SevenNet-l3i5 (machine-learned potential) gives SrIrRhB2 (P2/c) (2 + 2 superlattice) a formation energy of -0.6 eV/atom.
DFT (PBEsol) gives FeCoNiPt (Pmm2) (1 + 1 superlattice) a mean distance from Pt to its 12 nearest neighbours of 2.563 Å.
PET-OMAD-S (machine-learned potential) predicts that the V-W-Ir compound VWIr4 (#10) (1 + 1 superlattice) has a bulk modulus of 315 GPa.
DFT (r2SCAN) gives ordered Zr0.5Ti0.5MnCoGa (#115) (1 + 1 superlattice) a density of states within about 0.4 eV of the Fermi level of 0.754 states/eV per atom, a spin polarisation near the Fermi level of -33.32 % and a largest spin moment on one atom of 3.453 μB.
hybrid DFT (HSE06) gives Ba4AgAuO4F2 (#12) (remark: doubtful) a hole mass (harmonic mean over directions) of 6.191 m_e.
DFT-LDA predicts that gamma′-NbCo3 has a density of states within about 0.4 eV of the Fermi level of 1.151 states/eV per atom.
DFT (PBEsol) predicts that barium chromium nickel arsenide (BaCrNiAs2) (#119) has a formation energy of -0.6 eV/atom.
DFT (r2SCAN) predicts that Ni2Pd2GeSi (P4/mmm) (2 + 2 superlattice) has a volume of 14 Å³/atom.